First-principles data

At the HSE06 on r2SCAN geometries level, a Zn atom (neighbours O at 1.85, 1.90 and 2.06 Å; nearest metal Ga at 2.97 Å; 6.06 Å from the defect) at an O vacancy (charge +1; the missing O was bonded to 2 In and 1 Ga; nearest metals In at 2.4 Å, In at 2.5 Å, Ga at 3.1 Å, Ga at 3.1 Å and In at 3.5 Å) in low-density a-InGaZnO4 (ρ = 5.24 g/cm³) (remark: not checked against measurements; a learned potential made the glass; the isotropic part lacks core polarization; this form is never the stable one in HSE06) shows an isotropic ⁶⁷Zn hyperfine coupling of 83.2 MHz, a principal ⁶⁷Zn hyperfine value (smallest in size) of 74.6 MHz, a principal ⁶⁷Zn hyperfine value (middle in size) of 79.0 MHz and a principal ⁶⁷Zn hyperfine value (largest in size) of 95.8 MHz.